r2SCAN+rVV10//rev-vdW-DF2 predicts that adsorbed H2 on Rh(111) with preadsorbed I at 6.0 atoms/nm² (slab area 1.01 × 10⁻¹⁴ cm² per cell) (remark: the same calculation in rev-vdW-DF2 missed its lab check on clean surfaces; it may split as it lands; the slab's lower magnetic state isn't used) has a change in adsorption energy from the clean surface (positive if weaker) of 0.20 eV.
r2SCAN-D4/SMD//B3LYP-D4 predicts that Sn-O bond breaking by H2O in the water-solvated Sn(OH)2F-OSn(OH)3 cluster model of SnO2 (pure-water hydrolysis, 3 explicit water molecules added) (remark: this method missed its lab check; the change with temperature is unreliable; the metal has fewer neighbors than in many solids, so may react far more easily than its film; the metal may hold too few waters; ωB97M-V's barriers on metals are below measured ones; forms with a further bridge, which can be much lower, were left out) has a log10 of the Eyring rate per bond in s⁻¹ (80 °C, in pure water) of 6.1 and a log10 of the Eyring rate per bond in s⁻¹ (160 °C, in pure water) of 7.3.
DD-PBE0 on HSE06 geometries gives a F interstitial in indium gallium zinc oxide in P2/m, no. 10 (Ga and Zn ordered in rows, charge +2, spin 3/2, about Cs symmetry, nucleus: F with 1 Ga at 1.92 Å and 2 Zn at 1.99 to 2.00 Å, part of the defect, 4.45 Å from the atom with the most spin) an isotropic ¹⁹F hyperfine coupling a of 16.8 MHz, an axial ¹⁹F hyperfine coupling b (A∥ = a + 2b) of -13.9 MHz and a net spin on the atom (in its Voronoi cell) of 0.035 electrons.
harmonic transition-state theory on r2SCAN+rVV10//rev-vdW-DF2 predicts that the reaction N(CH3)3* + O* → CH3N(CH2)CH3* + OH* on the Ru(0001) surface (remark: the same calculation in rev-vdW-DF2 missed its lab check on barriers) has a log10 of the forward rate constant in s⁻¹ (200 °C, per site at unit coverages) of -2.7, a log10 of the forward rate constant in s⁻¹ (300 °C, per site at unit coverages) of 0.0, a log10 of the forward rate constant in s⁻¹ (400 °C, per site at unit coverages) of 1.9 and a log10 of the backward rate constant in s⁻¹ (300 °C, per site at unit coverages) of 2.4.
r2SCAN molecular dynamics predicts that the nitrogen recoil atom in aluminium nitride in P63mc, no. 186 (wurtzite phase, primary knock-on atom with 4 Al nearest neighbors, 192-atom simulation cell, T = 0 K, initial velocity along [0.45 -1 0.55 0.56], 32° from the vector to a nearest neighbor, aimed 1.0 Å wide of the Al atom 1.6 Å ahead) has a greatest kinetic energy of any other atom (after a recoil of 11.9 eV) of 2.7 eV, a greatest kinetic energy of any other atom (after a recoil of 17.2 eV) of 3.7 eV, a greatest kinetic energy of any other atom (after a recoil of 20.6 eV) of 4.2 eV, a greatest kinetic energy of any other atom (after a recoil of 22.6 eV) of 4.5 eV and a greatest kinetic energy of any other atom (after a recoil of 24.8 eV) of 4.8 eV.
PBEsol ΔSCF on r2SCAN+rVV10 geometries gives a surface Hf atom (bonded to 6 O, and to Cl of the adsorbate; 3.2 Å below the adsorbate-free surface's top heavy atom) beside intact adsorbed TiCl4 on amorphous HfO2 with 6.7 OH groups/nm² (adsorbate coverage of 0.84 per nm²) (remark: its lab check passed, but had no case like this; one small patch, and a learned potential made the glass; its calibration, in a metal, may not carry over; a bond of the surface opens; less sure for a transition metal in a compound) a core-level Hf 4f7/2 binding energy (from the vacuum level of the adsorbate-free surface, calibrated to one measured line) of 20.87 eV.
PBEsol predicts that polar orthorhombic (Pca21) Hf0.5Zr0.5O2 with Ce on 12.5% of the cation sites ((111) film, -2% biaxial strain, Hf14Zr14Ce4O64 SQS cell, single domain, axis 1 = long axis, axis 3 ∥ P (fluorite reference)) (remark: not checked against measurements) has an elastic constant C44 of 79 GPa, an elastic constant C55 of 81 GPa and an elastic constant C66 of 117 GPa.
ωB97M(2)//PBE0-D3(BJ) gives the gas-phase reaction B(SiH3)Cl2 → BCl2 + SiH3 (remark: not checked against measurements) a bond dissociation enthalpy at 298 K of 361.1 kJ/mol.
r2SCAN+rVV10 on rescaled rev-vdW-DF2 geometries predicts that F_Sc in Al3Sc(111) (Al/Sc-terminated, site depth 2.6 Å) (optimized geometry has F off its nominal site) (remark: the same calculation in rev-vdW-DF2 missed its lab check on pure metals) has a substitution energy (F taken from gaseous HF minus ½ H2, Sc returned to solid Sc) of 2.01 eV and a segregation energy (from the like site 4.9 Å deep, negative if this site is favored) of -0.50 eV.
PBEsol ΔSCF on r2SCAN+rVV10 geometries predicts that a Si atom (in Cl4HOSi2; bonded to O, Cl and Si, and to O of the surface) of the adsorbed product of the step O-Si(SiCl3)Cl2* + H2O → O-Si(SiCl3)Cl(OH)* + HCl (earlier: Si2Cl6 binds at O-H and loses Cl as HCl; SiCl3 = trichlorosilyl) on low-cristobalite SiO2 (101) facet terminated by single silanols at 4.9/nm² (adsorbate coverage of 0.61 per nm²) (remark: its lab check passed, but had no case like this; the product may have lower forms) has a core-level Si 2p3/2 binding energy (from the vacuum level of the adsorbate-free surface, calibrated to one measured line) of 108.17 eV and a core-level Si 2p3/2 binding-energy shift (relative to the substrate's own line) of -0.24 eV.
ωB97M-V/C-PCM//B3LYP-D4 with no outer waters and a literature proton hydration energy predicts that the aqueous half-reaction [Fe(CN)6]³⁻ + e⁻ ⇌ [Fe(CN)6]⁴⁻ (ligand, in any protonation state: cyanide) (remark: the same calculation in ωB97M-V/SMD missed its lab check; a species' energy may be somewhat high, as it was relaxed in another filling of its open shell) has a standard reduction potential vs SHE of -0.10 V.
LAK on r2SCAN geometries gives an O atom (bonded to 2 In and 2 Ga; 3.51 Å from the defect) at interstitial H (charge -1; as H on metal; nearest metals Zn at 1.6 Å, In at 1.9 Å, Ga at 2.8 Å, In at 2.9 Å and In at 2.9 Å) in amorphous In-Ga-Zn oxide (In:Ga:Zn = 1:2:1) (remark: such values missed their lab check; a learned potential made the glass; usually not the lowest form at this charge) a quadrupole coupling C_Q of ¹⁷O of 3.13 MHz.
rev-vdW-DF2//r2SCAN+rVV10 gives NiCp2 adsorbed on hydroxylated monoclinic ZrO2(-111), with 4.5 bridging OH per nm² (adsorbed as the whole molecule, 0.75 per square nanometre) (remark: not checked against measurements) an adsorption energy (negative if bound) of -0.72 eV.
PBEsol predicts that Mo self-diffusion along the coincidence interface of Mo(110) with bcc Ta(110) (9:8 surface cells in registry, relative rotation 19.5°, tantalum strained by 1.1% and 1.1%) (remark: the same calculation in r2SCAN missed its lab check; an idealized interface; metastable, as the host can rebuild around the defect; the defect probably lies lower away from the interface; an atom of the conductor has entered the other material) has an activation energy in the easiest direction minus the bulk's of 0.38 eV.
LDA gives wurtzite Al0.67Sc0.33N with La on 16.7% of the cation sites ((0001) film at -2% biaxial strain, one quasi-random Al24Sc16La8N48 cell, uniform polarization reversal through the layered hexagonal structure) (remark: the same calculation in r2SCAN+rVV10 missed its lab check; real films switch at far lower fields) an intrinsic coercive field from the path's steepest slope (forward) of 33.0 MV/cm and an intrinsic coercive field from the path's steepest slope (backward) of 33.9 MV/cm.
PBEsol predicts that dual cation-doped m-ZrO2 (P21/c) with La on 6.25% and Gd on 6.25% of cation sites and charge-compensating vacancies on 3.12% of O sites (cell and ions relaxed to zero stress, single Zr28La2Gd2O62 SQS cell) (remark: not checked against measurements; 4f levels left out) has a theoretical band gap (counting any defect levels) of 3.7 eV.
HSE06 gives As substituting for O in magnesium aluminum oxide spinel in Fd-3m, no. 227 (remark: not checked against measurements) a zero phonon line (hole capture at charge -1) of 4.24 eV, a relaxation energy (hole capture at charge -1) of 1.17 eV, a mean phonon energy (hole capture at charge -1) of 75 meV, a lower bound on the Huang Rhys factor (hole capture at charge -1) of 15.6, a classical barrier to nonradiative capture (hole capture at charge -1) of 2.00 eV and an emission peak if radiative (hole capture at charge -1) of 3.06 eV.
PBE0-D3(BJ)//ωB97X-D3(BJ) gives the gas-phase dissociative electron attachment e⁻ + IrCp(PF3) → Ir(PF3) + Cp⁻ (remark: not checked against measurements; a ground state's spin is unsure) a thermochemical threshold energy at 0 K of 1.56 eV.
ωB97M-V//r2SCAN+rVV10 gives the reaction N-H* + Mo(MeCp)(CO)2(NO) → N-Mo(CO)2(NO)* + MeCpH (Mo(MeCp)(CO)2(NO) = dicarbonyl(methylcyclopentadienyl)(nitrosyl)molybdenum) on amorphous Si3N4 film surface with NH2 and NH site densities of 4.3 and 4.3 nm⁻², respectively (1.16 nm² of surface per supercell) (remark: not checked against measurements; its edge-sharing tetrahedra may be unusually reactive; one patch of a glass that a learned potential made; the slab has a lower form) a reaction energy (from the separated reactants to the adsorbed products) of 0.34 eV, a reaction energy (from the separated reactants to the separated products) of 0.87 eV, a reaction energy (from the separated reactants to the separated products, with the surface annealed) of 0.45 eV and a desorption energy of the gaseous product of 0.53 eV.
DD-r2SCAN gives Ga on Sn's site in rutile SnO2 in P42/mnm (in its lowest form at each charge) (remark: not checked against measurements) a lowest principal value of the elastic dipole (positive if it expands the crystal) (charge -1, Fermi level at the valence band top) of -8.6 eV, a middle principal value of the elastic dipole (positive if it expands the crystal) (charge -1, Fermi level at the valence band top) of -5.7 eV and a highest principal value of the elastic dipole (positive if it expands the crystal) (charge -1, Fermi level at the valence band top) of -4.1 eV.
RPBE//rev-vdW-DF2 predicts that adsorbed CH3 on Cu(111) (remark: the same calculation in rev-vdW-DF2 missed its lab check on binding energies) has a harmonic free energy of adsorption at 10 Pa (200 °C) of 0.15 eV, a harmonic free energy of adsorption at 10 Pa (300 °C) of 0.39 eV and a harmonic free energy of adsorption at 10 Pa (400 °C) of 0.62 eV.
collision-limit rate theory on PW6B95-D3(BJ)//ωB97X-D3(BJ) gives the gas-phase formation of Rh(C2H5)(CO)2 and Zn(CH2CHCH2)(C2H5) from Rh(CH2CHCH2)(CO)2 and Zn(C2H5)2 via ligand exchange (remark: not checked against measurements; no saddle was found, and the real rate may be far lower; one step's saddle wasn't found in DFT) a log10 of an upper bound on the rate constant in cm³ molecule⁻¹ s⁻¹ (100 °C, high-pressure limit) of -21.9, a log10 of an upper bound on the rate constant in cm³ molecule⁻¹ s⁻¹ (200 °C, high-pressure limit) of -19.1, a log10 of an upper bound on the rate constant in cm³ molecule⁻¹ s⁻¹ (300 °C, high-pressure limit) of -17.3 and a log10 of an upper bound on the rate constant in cm³ molecule⁻¹ s⁻¹ (400 °C, high-pressure limit) of -16.0.
B3LYP-D4/C-PCM with no outer waters predicts that [Ta(C2H4O2)(OH)3(H2O)] in water (distorted octahedral, singlet, ligand bound by 2 alcohol O; ligand, in any protonation state: ethylene glycol) has a O-H bond length of the most positive H of 0.971 Å, a zero-point energy of 330.5 kJ/mol and a coordination number of Ta of 6.
HSE06 gives BaPdSn3 in I4mm, no. 107 (DFT-r2SCAN optimised crystal structure) a ballistic conductance per area (across the (001) plane) of 0.298 ×10¹⁵ S/m², a ballistic conductance per area (across the (100) plane) of 0.407 ×10¹⁵ S/m², a ballistic conductance per area (across the (110) plane) of 0.402 ×10¹⁵ S/m², a ballistic conductance per area (across the (101) plane) of 0.401 ×10¹⁵ S/m² and a ballistic conductance per area (across the (111) plane) of 0.398 ×10¹⁵ S/m².
HSE06 gives Fe substituting for Ti in anatase titania in I41/amd, no. 141 (remark: not converged with the cell's size; less sure for a partly filled d or f shell; a charge may not be stable; the host's gap is unsure; this method missed its lab check) a transition level above valence band (-1/-2) of 3.61 eV and a transition level below conduction band (-1/-2) of 0.07 eV.
HSE06 on r2SCAN geometries gives an O atom (bonded to 3 Ga; 2.40 Å from the defect) (the higher in coupling of 2 such) at an O vacancy holding two H (charge 0; as two H on metals; the missing O was bonded to 4 Ga; nearest metals Ga at 1.8 Å, Ga at 2.1 Å, Ga at 2.2 Å, Ga at 2.3 Å and Ga at 3.2 Å) in am-Ga2O3 (remark: such values missed their lab check; a learned potential made the glass) a quadrupole coupling C_Q of ¹⁷O of 5.78 MHz.
DD-r2SCAN gives P substituting for O in B1 magnesia (ground-state configuration in each charge state) (remark: the supercell may bias an open shell's anisotropy; not checked against measurements) a slope of the formation energy with tensile biaxial strain in the (001) plane (charge 0) of -324 meV/%, a slope of the formation energy with tensile strain under uniaxial stress along [110] (charge 0, minimum over orientations) of -182 meV/% and a slope of the formation energy with tensile strain under uniaxial stress along [110] (charge 0, maximum over orientations) of -122 meV/%.
harmonic transition-state theory on r2SCAN+rVV10//rev-vdW-DF2 predicts that the reaction Ta(CH3C(CH2)(CH3)N)* → Ta* + CH3C(CH2)(CH3)N* on N-terminated ε-TaN(10-11) (remark: the same calculation in rev-vdW-DF2 missed its lab check on barriers) has a log10 of the forward rate constant in s⁻¹ (200 °C) of 0.4, a log10 of the forward rate constant in s⁻¹ (300 °C) of 2.6, a log10 of the forward rate constant in s⁻¹ (400 °C) of 4.1 and a log10 of the backward rate constant in s⁻¹ (300 °C, per site at unit coverages) of 9.9.
r2SCAN+rVV10 predicts that one Xe atom on free-standing monolayer h-BN with a six-atom hole (one ring) whose 6 rim atoms each carry one H has a zero-point correction to the energy relative to the free gas (at the transition state for passing through) of 0.015 eV.
RPBE ΔSCF on r2SCAN+rVV10 geometries predicts that an Al atom (in C2H5Al; bonded to C, and to 4 W of the surface) of reacted AlEt3 (split into C2H5Al (on W) and 2 × C2H5 (on W)) on bare W(110) surface (adsorbate coverage of 0.88 per nm²) (remark: not checked against measurements; other products may be lower) has a core-level Al 2p3/2 binding-energy shift (relative to Al bonded to 3 C in gaseous AlEt3, after adding the adsorbate-free surface's work function) of -2.27 eV.
r2SCAN-D4//ωB97X-D3(BJ) predicts that the gas-phase abstraction Ru(PhEt)(chd) + H → Ru(cyclo[C(CH2CH2)CHCHCHCHCH])(chd) + H2 (PhEt: ethylbenzene, chd: 1,3-cyclohexadiene) (remark: the same calculation in ωB97M-V missed its lab check on activation energies) has an activation enthalpy at 298 K (from separated reactants, doublet path) of 9.4 kJ/mol.
LDA predicts that silicon-doped tetragonal HfO2 (P42/nmc) with 3.12% of cation sites taken by Si and 1.56% of O sites empty without charge compensation (cell and ions relaxed to zero stress, single Hf31SiO63 SQS cell) (remark: not checked against measurements; the cell is held, and may deform if free) has a mean optical permittivity of 5.36.